DFT results

Crystal & Space group & Case & Method & Remark & Result \\
\hline
Ca$_6$PdAu$_5$ & C2/m & zirconium-for-calcium substitution (Zr$_{Ca}$) (next to 6 Au and 2 Pd), substitution level 1/18 & r²SCAN & - & a 5.062 Å; cell parameter along the b axis 15.20 Å; length of lattice vector c 7.175 Å; mean dopant–neighbour distance over the 8 closest atoms 2.853 Å; ΔV$_{atom}$/V$_{atom}$ -0.533 % \\
HfTiSnSe2S4 & Cm & - & HSE06+D3 & - & calculated E$_{gap}$ 1.02 eV \\
UGeTe & I4/mmm & Nb substituting for U, 25% Nb & LDA & - & N(E) within ~0.4 eV of E$_F$ 1.743 states/eV per atom; spin polarization P close to the Fermi level 65.22 %; net μ$_{spin}$ per cell 5.726 Bohr magnetons; largest local spin magnetic moment μ$_{spin}$ 1.720 Bohr magnetons \\
WMoS$_2$Te$_2$ & P2/m & isolated sheet, 1-layer slab & SCAN+rVV10 & doubtful & ionisation energy 4.57 eV \\
SrAgCu$_2$Sb$_2$ & P$\bar{3}$m1 & (10$\bar{1}$0) slab, 15.2-Å-thick slab & SOGGA & - & work function 4.32 eV \\
SrPd$_4$Bi$_2$ & - & (001)-oriented film, around 11 Å in thickness, indices relative to the ordered structure's axes & LDA & - & work function 3.95 eV \\
SnPtO$_4$ & Cmmm & (100) slab, 9.8-Å-thick slab & LDA & - & work function 7.52 eV \\
Rb$_2$AgNbS$_4$ & Fddd & (010) slab, 10.1-Å-thick slab & HSE06 & - & calculated E$_{gap}$ 2.35 eV \\
SiGe$_3$O$_8$ & Cc & - & rigid-ion Morse (force field) & - & ΔE$_{mix}$ vs. C2/c SiO$_2$ and C2/c GeO$_2$ 7.122 meV atom⁻¹ \\
CaMnCl6 & C2 & sheet, 2-layer stack & HISS & - & ionisation energy 9.29 eV \\
Ta2Mn3Si & P63/mmc & (10-10) surface, 4.2 Å film & PBEsol & - & mean distance to the closest neighbouring atom 2.406 Å; vertical distance between the film's topmost and bottommost nuclei 3.148 Å; minimum nearest-neighbour distance 2.165 Å \\
Zr$_2$Sn & - & (100)-oriented film, ~8 Å thick, outermost Sn replaced by Pb & SCAN+rVV10 & - & calculated E$_{gap}$ 0.00 eV \\
Ti5GaSb2 & I4/mcm & neutral Ga-on-Ti antisite (6-fold site), 32-atom cell & HSE06 & - & N(E) within ~0.4 eV of E$_F$ 0.515 states/eV per atom \\
Hf$_2$V$_2$S$_4$TeSe$_3$ & - & isolated sheet & r²SCAN & - & N(E) within ~0.4 eV of E$_F$ 0.370 states/eV per atom; spin polarization P close to the Fermi level 75.75 %; largest local spin magnetic moment μ$_{spin}$ 1.443 Bohr magnetons; enthalpy of mixing from the two-dimensional end members HfVS$_2$Te$_2$ and HfVS$_2$Se$_2$ of the same structure type -3.923 meV atom⁻¹ \\
TaNbSi$_2$P$_2$ & P4mm & - & r²SCAN & - & N(E) within ~0.4 eV of E$_F$ 0.212 states/eV per atom \\
Zr3TiTa2Ge4 & Amm2 & - & r²SCAN & - & E$_f$ -0.74 eV per atom \\
LuZnSn$_2$ & P4/nmm & (100) slab, 8.5-Å-thick slab & vdW-DF2 & - & N(E) within ~0.2 eV of E$_F$ 0.545 states/eV per atom \\
KCaCl3 & Cmcm & Bi substituting for Ca, 1 in 6 & MACE-MPA-0 (machine-learned potential) & doubtful & ΔE$_{sub}$ 5.37 eV \\
Y$_2$Sc$_2$GaN$_5$ & R3m & - & r²SCAN & - & a 3.278 Å; length of lattice vector c 39.51 Å \\
SrAl$_2$Te$_4$ & - & (100)-oriented film, ca. 12 Å thick, in the ordered crystal's own setting, outermost Te sites occupied by Se & PBEsol & - & electron affinity (EA) 3.49 eV \\
FePTe & P21/c & (001) surface, 5.5 Å film & PBEsol & - & E$_{surf}$ 0.98 J/m² \\
HfPtNi$_4$ & F$\bar{4}$3m & cobalt-for-platinum substitution (Co$_{Pt}$), substitution level 1/4 & r²SCAN & doubtful: the cells may be in different spin or electronic states, so their differences needn't come from the stated change & N(E) within ~0.4 eV of E$_F$ 0.822 states/eV per atom \\
KNaTl$_2$O$_2$ & Cm & (010) slab, 3.5-Å-thick slab & r2SCAN+D3(BJ)-ATM & - & electron affinity (EA) 1.32 eV \\
Ce$_2$Pd$_2$In & P4/mbm & - & PBEsol & - & a 7.679 Å; length of lattice vector c 3.764 Å \\